According to rev-vdW-DF2 on r2SCAN+rVV10 geometries, the reaction Si-O + HCl → Si-Cl + H-O of one molecule with one Si-O bond in OSG network (SiCOH) of composition Si₃₀C₁₀O₅₅H₃₀ with a third as many CH3 groups as silicon atoms (for one 1.62 Å Si–O bond chosen for its low-energy transition state, attacked Si coordinated by 4 O, leaving O by 2 Si, Si–O–Si angle 122°) (remark: barely checked against measurements; the glass is a bond-switching model; probably about 0.2 eV too low, to judge by coupled cluster on molecules) has a transition-state energy (relative to the free gas and the empty glass) of 0.78 eV and an activation barrier (from the molecule's lowest state beside the bond) of 1.20 eV. According to ωB97M-V//ωB97X-D3(BJ), the gas-phase EI fragmentation pathway AsClBr₂ + e⁻ → AsClBr + Br⁺ + 2e⁻ (remark: not checked against measurements) has a thermochemical threshold energy at 0 K of 14.17 eV. According to r2SCAN, an unsupported (110) film with a thickness of 1.03 nm, made of cubic AlPt (P2₁3) (18 atomic layers, Al termination on both faces, as-cut d_12 = 0.65 Å to the mixed Al/Pt subsurface layer) (remark: this method missed its lab check on elements' work functions) has a work function of 4.67 eV. According to ωB97M-V//PBE0-D3(BJ), the gas-phase reaction TaF5(NH3) → TaF5 + NH3 (remark: not checked against measurements) has a bond dissociation enthalpy at 298 K of 128.6 kJ/mol, a Gibbs energy of reaction at 298 K and 1 bar of 87 kJ/mol, a Gibbs energy of reaction at 500 K and 1 bar of 58 kJ/mol and a Gibbs energy of reaction at 700 K and 1 bar of 30 kJ/mol. According to LAK on r2SCAN geometries, a Ga atom (bonded to 4 O; 3.27 Å from the defect) at interstitial H (charge -1; as H on metal; nearest metals Zn at 1.7 Å, In at 1.8 Å, Zn at 2.9 Å, In at 3.2 Å and Ga at 3.3 Å) in low-density a-InGaZnO₄ model with ρ = 4.75 g·cm⁻³ (remark: such values missed their lab check; a learned potential made the glass; usually not the lowest form at this charge; the sign means little, as η is near 1) has a quadrupole coupling C_Q of ⁷¹Ga of -16.3 MHz. According to PBEsol, the ruthenium impurity atom on the (100) facet of cubic Cu (Fm3̄m) (one terrace-adsorbed Ru atom per 7.6 Å of ledge, on an unreconstructed vicinal (9 1̄ 1) face with ledges along [011] and terraces 11.4 Å across) has a magnetic moment of Ru of 1.6 μB. At the DD-PBE0 level, F on O's site in amorphous In-Ga-Zn oxide (In:Ga:Zn = 1:4:1) (at an O site originally bonded to Ga at 1.82 Å, Ga at 1.83 Å, Zn at 2.02 Å) (remark: a learned potential made the glass; not checked against measurements; one site in one model) shows a reaction energy of filling the O vacancy (negative if favourable) (from ½F2, charge 0 when empty and +1 when filled, Fermi level at the conduction band minimum) of -3.25 eV and a reaction energy of filling the O vacancy (negative if favourable) (from ½F2, charge +2 when empty and +1 when filled, Fermi level at the conduction band minimum) of -5.70 eV. According to ωB97M-V without VV10//ωB97X-D3(BJ), gaseous SiS (name: silicon monosulfide) has a dipole moment of 1.94 D.